Calculated properties

H at the (101̄3)[12̄10] symmetric tilt grain boundary in hcp Ru, interstitial, 4.5 solute atoms per nm² by r²SCAN -> shortest H-Ru distance 1.92 Å, Bader charge of the H solute -0.20 e, expansion normal to the boundary, relative to the clean one 0.05 Å
RuTi [Pm3̄m, cubic], H in an interstitial position, most stable site, H next to 2 Ru and 2 Ti by r²SCAN -> shortest H-Ru distance 1.69 Å, shortest H-Ti distance 1.97 Å, distance of H from the nearest ideal Ru site 1.59 Å